DFT results

B3 beryllium telluride (110) deposited on tetragonal Sr₃Ti₂O₇ (001), fit 2
functional: r2SCAN+rVV10
work of separation W_sep: 0.294 J m-2
shortest interfacial contact distance: 3.41 angstrom
interfacial dipole energy: 0.270 eV

full-Heusler Co₂MnSn (100) deposited on cubic Co₂MnGa (100), fit 3
functional: r2SCAN+rVV10
work of separation W_sep: 6.30 J m-2
shortest interfacial contact distance: 2.36 angstrom
work function of the film minus that of the substrate: -0.0568 eV

tetragonal tin monoxide (001) deposited on α-CaF₂ (110)
functional: r2SCAN+rVV10
work of separation W_sep: 0.303 J m-2
shortest interfacial contact distance: 3.32 angstrom
interfacial dipole energy: -0.0615 eV

hafnium oxide (010) [Pbca] deposited on hexagonal cadmium selenide (112̄0)
functional: r2SCAN+rVV10
work of separation W_sep: 0.957 J m-2
shortest interfacial contact distance: 2.21 angstrom
interfacial dipole energy: 0.203 eV

tetragonal Cu₂HgGeS₄ (110) deposited on cubic cadmium telluride (110)
functional: r2SCAN+rVV10
work of separation W_sep: 0.418 J m-2
shortest interfacial contact distance: 2.49 angstrom
interfacial dipole energy: 0.734 eV

hexagonal carbon (0001) deposited on tetragonal PdHg (110)
functional: r2SCAN+rVV10
work of separation W_sep: 0.455 J m-2
shortest interfacial contact distance: 3.35 angstrom
work function of the film minus that of the substrate: -0.0499 eV

bixbyite lutetium oxide (100) deposited on tetragonal Sr₄P₂O (001)
functional: r2SCAN+rVV10
work of separation W_sep: 1.69 J m-2
shortest interfacial contact distance: 2.35 angstrom
interfacial dipole energy: -1.17 eV

Fd-3m LiGa(111) on Im-3m Mo(110), fit 3
functional: r2SCAN+rVV10
work of separation W_sep: 2.82 J m-2
shortest interfacial contact distance: 2.54 angstrom
work function of the film minus that of the substrate: -1.58 eV